Calculated properties

the loss of one O atom from adsorbed HCHO to the Mo(110) surface, leaving CH2* and O*, at a PF3 precoverage of 3.6 per nm² (1.12 nm² of surface per periodic cell) was studied in harmonic transition-state theory on rev-vdW-DF2 (remark: this method missed its lab check on clean surfaces' barriers; any barrier to entering the layer is left out), where its log10 of the reactive sticking coefficient at 300 °C, neglecting site blocking by the layer equals 0.0.